DFT results

When a Si atom (in C3H9O5Si; bonded to 3 O, and to O of the surface) of the adsorbed product of the step O-SiMe(OMe)2* + O3 → O-Si(OMe)2(OOOMe)* (earlier: SiMe(OMe)3 binds at O-H and loses OMe as MeOH) on α-cristobalite SiO2(101) surface with 4.9 single silanol groups per nm² (coverage = 0.61/nm2) is calculated with r²SCAN ΔSCF on r²SCAN+rVV10 geometries (remark: its lab check passed, but had no case like this; the product may have lower forms), the core-level Si 2p3/2 binding energy (from the vacuum level of the adsorbate-free surface, calibrated to one measured line) is 108.58 eV, the core-level Si 2p3/2 binding-energy shift (relative to the substrate's own line) is -0.07 eV, the initial-state part of the Si 2p3/2 shift (relative to the substrate's own line) is -0.05 eV and the final-state (screening) part of the Si 2p3/2 shift (relative to the substrate's own line) is -0.02 eV. We ran PBEsol ΔSCF on r²SCAN+rVV10 geometries on a surface Si atom (bonded to 3 N, and to I of the adsorbate; 0.2 Å below the adsorbate-free surface's top heavy atom) beside reacted SiH2I2 (split into H2ISi (on N and Si) and I (on Si)) on beta-Si3N4 (0001) (clean surface) (coverage = 0.67/nm2) (remark: its lab check passed, but had no case like this; the surface is metastable, as it has a lower form; other products may be lower) and found that its core-level Si 2p3/2 binding energy (from the vacuum level of the adsorbate-free surface, calibrated to one measured line) is 107.55 eV and its core-level Si 2p3/2 binding-energy shift (relative to the substrate's own line) is 0.82 eV.